r2SCAN run on BaPH (R3m, No. 160) finished: distance to the next valence band = 0.00 eV
r2SCAN run on BaAu3Al (Immm) finished: mean Bader charge (Ba) = 1.40 e, mean Bader charge (Au) = -1.09 e, mean Bader charge (Al) = 1.87 e
r2SCAN+U run on potassium lead cerium bromide KPbCeBr6 (P-31c, No. 163) finished: calculated band gap = 2.16 eV
r2SCAN+U+rVV10 run on TlMnGe2Br8 (P-1) finished: nearest neighbours (Ge–Br) = 2.42 Å, nearest neighbours (Mn–Br) = 2.45 Å, nearest neighbours (Tl–Br) = 3.42 Å
r2SCAN+U run on PuAg3I2Cl6 (C2/m, No. 12) finished: resistivity times mean free path along worst axis = 149 ×10⁻¹⁶ Ω m², spin polarisation of current = 71 %
r2SCAN+rVV10 run on aluminum selenide AlSe (C2/m, No. 12) finished: mean electron effective mass = 0.96 electron masses
r2SCAN run on Sr2Au4ZnSi3 (P-4m2) finished: wavelength (dip in reflectance) = 690 nm, reflectance (dip in reflectance) = 53 %
r2SCAN run on NaTl intermetallic (Cmcm, No. 63) finished: colour CIELAB (L*) = 86, colour CIELAB (a*) = 0.00, colour CIELAB (b*) = 5, colour CIELAB (C*) = 5
r2SCAN run on calcium cobalt rhodium boride Ca2CoRh4B4 (Fmmm, No. 69) finished: shear modulus = 96.0 GPa, Young's modulus = 242 GPa, Poisson ratio = 0.26, density = 6.93 g/cm³, hydrostatic bulk modulus = 165 GPa, universal anisotropy index = 0.32
r2SCAN run on LaPd4In2Al intermetallic (R-3m, No. 166) finished: shear modulus = 30.4 GPa, Young's modulus = 82.9 GPa, Poisson ratio = 0.36, density = 8.80 g/cm³, hydrostatic bulk modulus = 99.4 GPa, universal anisotropy index = 0.14
r2SCAN+rVV10 run on KNa2YBr6 (R3) finished: formation energy = -1.96 eV per atom
r2SCAN run on VW4Mo intermetallic (P-3m1, No. 164) finished: formation energy = -0.07 eV per atom
r2SCAN run on ordered Hf0.5Ti0.5NbC2 (P2/m, No. 10) finished: plasma frequency = 5.59 eV, rms Fermi velocity = 6.66 ×10⁵ m/s, resistivity times mean free path = 10.8 ×10⁻¹⁶ Ω m², lowest plasma frequency = 5.47 eV, highest plasma frequency = 5.67 eV, resistivity times mean free path along best axis = 10.5 ×10⁻¹⁶ Ω m²
r2SCAN run on SrPt2 (Fd-3m) finished: plasma frequency = 4.44 eV, rms Fermi velocity = 4.66 ×10⁵ m/s, resistivity times mean free path = 12.8 ×10⁻¹⁶ Ω m²
r2SCAN run on ZrHfCSe (P-6m2, No. 187) finished: unscreened plasma energy of free electrons = 3.01 eV, least unscreened plasma energy over polarisations = 2.28 eV, lowest plasmon = 19.99 eV, plasmonic quality −ε1/ε2 at 633 nm = 0.16, sunlight absorbed by an opaque piece = 49 %, daylight through a 10 nm film = 43 %
r2SCAN run on Sr3GaAlSn2 (Imm2) (remark: metallic, and in good metals electrons carry most of the heat) finished: bulk over shear modulus = 1.38, longitudinal sound speed = 4.16 km/s, transverse sound speed = 2.53 km/s, mean sound speed = 2.79 km/s, Debye temperature = 263 K, minimum lattice thermal conductivity = 0.51 W/(m K)